## C<sub>14</sub>H<sub>12</sub>N<sub>2</sub>Se<sub>4</sub> (No. 2), at 2 GPa
r2SCAN+D3(BJ) results
calculated minimum direct band gap: 0.602 eV